Calculated properties

compound & space group & system & functional & remark & result \\
\hline
a-AlN & - & one He atom, at one cell's lowest site, centred 2.1 Å from the nearest atom of the undisturbed glass, closest contact He to Al 2.53 Å, at rest & r²SCAN+rVV10 & a learned potential made the glass; bonds of the glass change & highest harmonic frequency from the guest-only partial Hessian 390 cm^-1; 2nd highest harmonic frequency of the guest (host atoms fixed) 310 cm^-1; harmonic wavenumber ν̃ of the 3rd highest guest mode in a rigid glass matrix 240 cm^-1 \\
InGaZnO4 (amorphous, low density, 4.75 g/cm³) & - & O atom (bonded to 3 In and 1 Ga at 1.95 to 2.62 Å), defect-free, quenched sample 5 & r2SCAN & such values missed their lab check; a learned potential made the glass & ¹⁷O NMR quadrupolar coupling parameter C_Q -3.67 MHz; EFG asymmetry parameter η 0.74 \\
Si2CN4 & Aea2 & interstitial Al & r2SCAN & the spin is unsure; a lower state may be missing & Al site-projected magnetic moment inside the PAW augmentation sphere, defect charge 0 0.00 Bohr magnetons; Al site-projected magnetic moment inside the PAW augmentation sphere, defect charge -4 0.00 Bohr magnetons \\
amorphous indium gallium oxide with an atomic In:Ga ratio of 1:5 & - & O atom (bonded to 1 In and 3 Ga; 2.96 Å from the defect) at interstitial H (charge -1; as a hydroxyl; nearest metals Ga at 2.5 Å, In at 2.5 Å, Ga at 2.5 Å, Ga at 2.8 Å and In at 2.9 Å) & r2SCAN & not checked against measurements; a learned potential made the glass; metals trap two of the electrons, and in HSE06 such forms are almost never as stable as charge +1; without the cell's charged background, about 0.2 eV higher per unit of positive charge; with the core hole its sign may differ & initial-state O 1s core-level shift (CLS) from the mean O binding energy in the defect-free film -0.48 eV; initial-state O 1s core-level shift (CLS) from the same atom's binding energy in the pristine structure -0.12 eV \\